* a shorted capacitor of wurtzite Al0.67Sc0.33N (0001) between Ti-ended TiN(111) electrodes, 8 cation planes thick, ordered alloy with zigzag chains of the rarer cation, rock-salt TiN strained to fit the film, abrupt single-domain model, with 2/3 N added for each outermost cation at its top interface, polarized toward the top interface, at the interface that the polarization points away from: r2SCAN+rVV10 (remark: not checked against measurements; the electrode is strained by up to 5.6%) areal density of Sc(film)–Ti(electrode) contacts 14.5 per nm², shortest distance from a film scandium atom to an electrode titanium atom 2.69 Å, ⟨d⟩ of Sc(film)–Ti(electrode) contacts 3.18 Å